Q: What does r2SCAN meta-GGA give for the (101) surface of L10 FePd (P4/mmm) (remark: on (101), next to Fe and Pd)?
A: The r²SCAN barrier height ΔE‡ for dissociating adsorbed N2 is 2.46 eV, the r2SCAN N2(g) dissociative chemisorption barrier is 2.25 eV, the E_ads(dissociated N2, adjacent fragments, r2SCAN) is 1.57 eV and the r2SCAN transition-state energy for N2 dissociation is 2.246 eV.

Task: estimate the r2SCAN meta-GGA result for the (110) surface of HfZn (Pm-3m, cubic) (remark: on (110), next to Hf and Zn).
Answer: r²SCAN barrier height ΔE‡ for dissociating adsorbed N2 0.70 eV

Task: estimate the r2SCAN meta-GGA result for the (20-1) surface of Ca2PdGa3 (Cm, monoclinic) (remark: on the first side of (20−1), next to Ca, Ga and Pd).
Answer: r²SCAN barrier height ΔE‡ for dissociating adsorbed N2 1.73 eV, r2SCAN N2(g) dissociative chemisorption barrier 1.46 eV, E_ads(dissociated N2, adjacent fragments, r2SCAN) 0.50 eV and r2SCAN transition-state energy for N2 dissociation 1.461 eV

Q: What does r2SCAN meta-GGA give for the (011) surface of KHg2-type SrAl2 (remark: on (011), next to Al and Sr)?
A: The r²SCAN barrier height ΔE‡ for dissociating adsorbed N2 is 0.30 eV and the r2SCAN N2(g) dissociative chemisorption barrier is 0.35 eV.